First-principles data

SiH(NMe2)3 adsorbed on α-cristobalite SiO2(101) with 4.9 Si-CH3 per nm², coverage 0.61 per nm², intact | r2SCAN+rVV10 | deformation energy of the surface: 0.02 eV | deformation energy of the adsorbate: 0.01 eV | interaction energy of the deformed adsorbate and surface: -0.63 eV | nonlocal dispersion term of the adsorption energy: -0.44 eV
SiMe3(OH) adsorbed on amorphous HfO2 with 6.7 OH per nm², coverage 0.84 per nm², intact | r2SCAN+rVV10 (remark: one small patch, and a learned potential made the glass) | deformation energy of the surface: 0.58 eV | deformation energy of the adsorbate: 0.12 eV | interaction energy of the deformed adsorbate and surface: -2.02 eV | nonlocal dispersion term of the adsorption energy: -0.51 eV